DFT results

When Cd5OSe4 in I-4m2, No. 119 is calculated with DFT-HSE06, the theoretical energy band gap is 1.20 eV.